First-principles data

amorphous In-Zn-O with In:Zn = 1:2, In atom (bonded to 5 O; 3.12 Å from the defect) at interstitial H (charge -1; as a hydroxyl; nearest metals Zn at 2.5 Å, Zn at 2.5 Å, In at 2.7 Å, In at 2.9 Å and Zn at 3.0 Å) / DFT (r2SCAN) (remark: such values missed their lab check, which had only other elements; a learned potential made the glass; it may ionize in a larger cell; metals trap two of the electrons, and in HSE06 such forms are almost never as stable as charge +1; includes a lasting rearrangement of the glass) / quadrupole coupling constant C_Q of ¹¹⁵In: -115 MHz / quadrupole asymmetry parameter η: 0.59